Computed values

Crystal; Space group; Method; Remark; Energy relative to the composition-weighted average of LiHfRhPb and LiTiRhPb in their F-43m forms [meV per atom]
Pb2Rh2TiHfLi2; P-4m2, no. 115; ωB97X; doubtful: it includes the strain energy of another functional's geometry; 4.212